First-principles data

We ran r2SCAN+rVV10 on a freestanding (0001)-oriented film of wurtzite GaN (P63mc, 6 cation layers thick) (2×2 supercell, 4 NH2⁻ adsorbed on the positive surface and as many H⁺ on the negative surface per 35 Å² cell) (remark: not checked against measurements; unsure, as the film's gap is nearly or fully closed in r2SCAN+rVV10; rough) and found that its triplet–singlet energy difference (positive when the singlet is lower) is 1.1 eV.